First-principles data

tetragonal BaTiO3 (P4mm), In on Ti's site by the study of a defect (r2SCAN, against HSE06's band edges, with one trapped carrier's self-interaction removed) => defect formation energy at mid-gap under the most favorable growth conditions -0.35 eV, ΔH_f of the defect at E_F = E_VBM + E_g/2 on its energetically preferred site, in its most favorable growth limit -0.35 eV
W2Tc3Al (P4/mmm) by r2SCAN => bulk modulus K 273 GPa